{"compound": "low-density amorphous InGaZnO₄ (5.53 g/cm³)", "system": "H atom (neighbours Zn at 1.68 Å (which has 4 O), Zn at 1.88 Å (4 O), Zn at 2.06 Å (4 O); nearest O at 2.52 and 2.55 Å) at interstitial H (charge -1; as H on metal; nearest metals Zn at 1.7 Å, Zn at 1.9 Å, Zn at 2.1 Å, Ga at 2.7 Å and Zn at 2.7 Å)", "method": "r2SCAN", "remark": "such values missed their lab check, which had only other elements; a learned potential made the glass; usually not the lowest form at this charge", "²H quadrupole coupling C_Q (eQV_zz/h) [MHz]": 0.040, "asymmetry parameter η of the electric field gradient tensor": 0.69}